Computed values

a-InGaZnO4 (cooling rate 270 K/ps), O atom (bonded to 2 In and 1 Ga; 1.85 Å from the defect) at an O vacancy holding two H (charge +2; as one H on metal and a hydroxyl; the missing O was bonded to 2 In and 2 Ga; nearest metals Ga at 1.8 Å, In at 2.0 Å, Ga at 2.4 Å, In at 2.6 Å and In at 3.7 Å)
functional: LAK on r2SCAN geometries
remark: such values missed their lab check; a learned potential made the glass
¹⁷O NMR quadrupolar coupling parameter C_Q: 3.32 MHz